Computed values

## CuI, doped with 10^15.1 cm⁻³ Li and 10^15 cm⁻³ Cd, grown at 285 °C with anion share 1
HSE (33% exact exchange) defect energies in mass action results
decimal logarithm of the hole number density per cubic centimetre: 20.71
common logarithm of the compensating charge per cubic centimetre: 12.1
log10 concentration at the solubility limit (at./cm³): 20.59
supersaturation in energy terms: -0.357 eV

## 4H-SiC crystal grown in hydrogen (10^−1 bar, 1725 °C, anion share 0.9) with Al incorporated at 10^17.7 cm⁻³
VASP (PBEsol with hybrid band edges) results
remark: hydrogen from H2 or its compound with the anion, whichever gives it the lower chemical potential
decimal logarithm of the hole number density per cubic centimetre: 15.69
common logarithm of the compensating charge per cubic centimetre: 13.62
supersaturation in energy terms: -1.35 eV

## diamond (C) containing 10^19 Be atoms/cm³ after growth at 1700 °C
VASP (PBEsol) results
decimal logarithm of the hole number density per cubic centimetre: 12.73
supersaturation in energy terms: 3.13 eV

## WS2 doped to 10^20.6 cm⁻³ with niobium and grown at 1100 °C with the anion chemical potential a fraction 1 of the way from the anion-poor to the anion-rich limit
HSE06 defect energies with mass action results
decimal logarithm of the hole number density per cubic centimetre: 20.60
supersaturation in energy terms: 0.0693 eV

## Li/Al-codoped ZnTe (11% ZnSe, N_Li = 10^20.35 cm⁻³, N_Al = 10^20.2 cm⁻³, T_growth = 1000 °C, anion share = 0.8)
HSE (33% exact exchange) defect energies in mass action results
decimal logarithm of the hole number density per cubic centimetre: 18.71

## SnS, doped with 10^19.45 cm⁻³ Na, grown at 420 °C with anion share 1
HSE (33% exact exchange) defect energies in mass action results
decimal logarithm of the hole number density per cubic centimetre: 19.45
common logarithm of the compensating charge per cubic centimetre: 14.76
log10 concentration at the solubility limit (at./cm³): 19.52
supersaturation in energy terms: -0.0212 eV

## GaSe doped to 10^16.92 cm⁻³ with cadmium and grown at 800 °C with the anion chemical potential a fraction 1 of the way from the anion-poor to the anion-rich limit
Our DFT code (r²SCAN) results
decimal logarithm of the hole number density per cubic centimetre: 16.68
log10 concentration at the solubility limit (at./cm³): 17.68
supersaturation in energy terms: -0.230 eV

## BP doped to 10^18 cm⁻³ with beryllium and grown at 1100 °C with the anion chemical potential a fraction 0.5 of the way from the anion-poor to the anion-rich limit
VASP (PBEsol) results
decimal logarithm of the hole number density per cubic centimetre: 17.83
acceptor binding energy: 0.0710 eV
common logarithm of the compensating charge per cubic centimetre: 12.93

## GaSb doped to 10^18.5 cm⁻³ with zinc and grown at 700 °C with the anion chemical potential a fraction 0.85 of the way from the anion-poor to the anion-rich limit
HSE (33% exact exchange) defect energies in mass action results
decimal logarithm of the hole number density per cubic centimetre: 18.50
supersaturation in energy terms: -0.967 eV

## 10^19.75 cm⁻³ Ga-doped Si after growth at 1200 °C in 10^−1 bar of hydrogen followed by an anneal at 300 °C
VASP (PBEsol with hybrid band edges) results
decimal logarithm of the hole number density per cubic centimetre: 19.75
supersaturation in energy terms: -0.164 eV

## Si with 35% Ge, doped with 10^20 cm⁻³ Ga, grown at 800 °C
HSE (25% exact exchange in Si, 33% in Ge) defect energies with mass action results
decimal logarithm of the hole number density per cubic centimetre: 20.00
common logarithm of the compensating charge per cubic centimetre: 12.94
supersaturation in energy terms: 0.0537 eV

## GaAs, doped with 10^17.2 cm⁻³ Be, grown at 575 °C with anion share 0.5 and 10^−1 bar of hydrogen, annealed at 450 °C
HSE (33% exact exchange) defect energies in mass action results
decimal logarithm of the hole number density per cubic centimetre: 17.17
supersaturation in energy terms: -0.774 eV

## GaAs–GaP alloy (50% GaP) doped with Be to 10^18.5 cm⁻³, grown at 480 °C, anion share 0.6 and a hydrogen partial pressure of 10^−3.5 bar, with a post-growth anneal at 350 °C
Our DFT code (r²SCAN) results
decimal logarithm of the hole number density per cubic centimetre: 18.49
supersaturation in energy terms: -0.348 eV

## Ga-doped 4H-SiC (10^16.1 cm⁻³) grown at 1600 °C with an anion share of 1
VASP (PBEsol) results
decimal logarithm of the hole number density per cubic centimetre: 16.02
acceptor binding energy: 0.160 eV
log10 concentration at the solubility limit (at./cm³): 19.01
supersaturation in energy terms: -1.18 eV

## MoS2:Nb,Re ([Nb] = 10^20.68 cm⁻³, [Re] = 10^19.8 cm⁻³) grown at 900 °C with anion share 0.75
VASP (PBEsol) results
decimal logarithm of the hole number density per cubic centimetre: 20.62
log10 concentration at the solubility limit (at./cm³): 20.85
supersaturation in energy terms: -0.133 eV

## GaP doped to 10^18.3 cm⁻³ with beryllium and grown at 900 °C with the anion chemical potential a fraction 0 of the way from the anion-poor to the anion-rich limit
HSE (33% exact exchange) defect energies in mass action results
decimal logarithm of the hole number density per cubic centimetre: 18.18

## ZnTe doped to 10^19.1 cm⁻³ with phosphorus and grown at 1000 °C with the anion chemical potential a fraction 0.27 of the way from the anion-poor to the anion-rich limit
Our DFT code (r²SCAN) results
decimal logarithm of the hole number density per cubic centimetre: 19.10
acceptor binding energy: 0.0447 eV
supersaturation in energy terms: -0.703 eV

## GaAs doped to 10^15.8 cm⁻³ with zinc and grown at 875 °C with the anion chemical potential a fraction 0.5 of the way from the anion-poor to the anion-rich limit
Our DFT code (r²SCAN) results
decimal logarithm of the hole number density per cubic centimetre: 15.81
acceptor binding energy: 0.0222 eV
common logarithm of the compensating charge per cubic centimetre: 12.34
supersaturation in energy terms: -1.78 eV

## GeSi grown at 575 °C with 15% Si and Ga doping of 10^19.8 cm⁻³
Our DFT code (r²SCAN) results
decimal logarithm of the hole number density per cubic centimetre: 19.80
supersaturation in energy terms: -0.444 eV

## Si–30% Ge alloy with boron doping of 10^19.8 cm⁻³, grown at 650 °C under a hydrogen partial pressure of 10^−2 bar and post-annealed at 375 °C
VASP (PBEsol with hybrid band edges) results
decimal logarithm of the hole number density per cubic centimetre: 19.80
acceptor binding energy: 0.0213 eV
supersaturation in energy terms: 0.456 eV

## BAs, doped with 10^18.73 cm⁻³ Be, grown at 900 °C with anion share 0.5
HSE06 (33% exact exchange in cubic BN) defect energies in mass action results
decimal logarithm of the hole number density per cubic centimetre: 18.73
log10 concentration at the solubility limit (at./cm³): 19.02
supersaturation in energy terms: -0.138 eV

## SnSe doped to 10^19.95 cm⁻³ with thallium and grown at 700 °C with the anion chemical potential a fraction 1 of the way from the anion-poor to the anion-rich limit
VASP (PBEsol with hybrid band edges) results
decimal logarithm of the hole number density per cubic centimetre: 20.01
acceptor binding energy: 0.00128 eV
common logarithm of the compensating charge per cubic centimetre: 16.35
supersaturation in energy terms: -0.383 eV

## CuInSe2 with Zn impurities at 10^17.2 cm⁻³, obtained under growth conditions of T = 600 °C, anion share 0.6 and Cu share 0.8
HSE with 33% exact exchange results
decimal logarithm of the hole number density per cubic centimetre: 17.84
acceptor binding energy: 0.0386 eV
supersaturation in energy terms: -0.680 eV

## cubic BN, doped with 10^18.8 cm⁻³ Be, grown at 1700 °C with anion share 1
VASP (PBEsol) results
decimal logarithm of the hole number density per cubic centimetre: 18.11
supersaturation in energy terms: -0.891 eV

## ZnTe doped to 10^19 cm⁻³ with phosphorus and grown at 1000 °C with the anion chemical potential a fraction 0.1 of the way from the anion-poor to the anion-rich limit
Our DFT code (r²SCAN) results
decimal logarithm of the hole number density per cubic centimetre: 19.00
common logarithm of the compensating charge per cubic centimetre: 14.17
log10 concentration at the solubility limit (at./cm³): 20.43
supersaturation in energy terms: -0.784 eV

## CuAlS2, doped with 10^19.58 cm⁻³ Be, grown at 680 °C with anion share 1 and copper share 0.95
VASP (PBEsol with hybrid band edges) results
decimal logarithm of the hole number density per cubic centimetre: 12.63
common logarithm of the compensating charge per cubic centimetre: 19.28
supersaturation in energy terms: -0.00307 eV

## GaAs doped to 10^16.9 cm⁻³ with zinc and grown at 1000 °C with the anion chemical potential a fraction 0.6 of the way from the anion-poor to the anion-rich limit
Our DFT code (r²SCAN) results
decimal logarithm of the hole number density per cubic centimetre: 16.88
acceptor binding energy: 0.0222 eV
log10 concentration at the solubility limit (at./cm³): 20.79
supersaturation in energy terms: -1.72 eV

## GeSi:Ga,Sn (45% Si, N_Ga = 10^19.5 cm⁻³, N_Sn = 10^20 cm⁻³, T_growth = 600 °C)
VASP (PBEsol with hybrid band edges) results
decimal logarithm of the hole number density per cubic centimetre: 19.50
acceptor binding energy: 0.0239 eV
common logarithm of the compensating charge per cubic centimetre: 12.03
supersaturation in energy terms: -0.0487 eV

## Si, doped with 10^18.8 cm⁻³ B, grown at 1200 °C with 10^0 bar of hydrogen
HSE (25% exact exchange in Si, 33% in Ge) defect energies with mass action results
decimal logarithm of the hole number density per cubic centimetre: 18.80
supersaturation in energy terms: -0.353 eV

## 10^20.45 cm⁻³ Ga-doped Ge after growth at 900 °C in 10^−4 bar of hydrogen followed by an anneal at 600 °C
VASP (PBEsol with hybrid band edges) results
decimal logarithm of the hole number density per cubic centimetre: 20.45
acceptor binding energy: 0.00817 eV

## Li-doped (10^16.5 cm⁻³) CuBr alloyed with 10% CuI and grown at 190 °C with an anion share of 1
VASP (PBEsol with hybrid band edges) results
decimal logarithm of the hole number density per cubic centimetre: 16.34
acceptor binding energy: 0.229 eV
common logarithm of the compensating charge per cubic centimetre: 18.59
supersaturation in energy terms: -0.494 eV

## GaP doped to 10^19.3 cm⁻³ with beryllium and grown at 1000 °C with the anion chemical potential a fraction 0.5 of the way from the anion-poor to the anion-rich limit
HSE (33% exact exchange) defect energies in mass action results
decimal logarithm of the hole number density per cubic centimetre: 19.25